Calculated properties

According to optB86b-vdW, Ca$_{2}$Au$_{4}$SO$_{7}$ (C2) (dopants on mutually distant sites) (remark: doubtful: it includes the strain energy of another functional's geometry) has an interaction energy of the pair (negative for attraction) of 0.132 eV.

At the optB88-vdW level, Ga$_{5}$SiP$_{2}$As$_{3}$Sb (P1) (small pair separation) (remark: doubtful: it includes the strain energy of another functional's geometry) shows an interaction energy of the pair (negative for attraction) of 0.026 eV.